The initial uptake of MoCl5 after the inhibitor pyridine (100 Pa; a full layer wherever it stays) on pristine Mo(110) against a methylated amorphous SiO2 model of SiOCH bearing 2.8 Si-CH3 and 1.4 OH groups per nm² (precursor pressure of 10 Pa) was studied in transition-state theory on r2SCAN+rVV10 (no better than guessing on published processes) (remark: this method missed its lab check on sticking probabilities; first steps on ideal surfaces, not a film's selectivity; one patch of a glass that a learned potential made; the limits are for a further step that takes 1 s or no time; the slab may have a lower form; this approach missed its lab check on selectivity; uptake on Mo(110) may be too high), where its lower bound on log10 of the ratio of uptake rates, Mo(110) to SiOCH, at 550 °C equals -0.8 and its upper limit of log10(R_Mo(110)/R_SiOCH) for uptake at 550 °C equals 3.9.